InGaAlAs$_3$ (11-20) in P3m1, #156, 6.1 Å film
functional: HSE06@PBE
calculated band-gap energy: 0.87 eV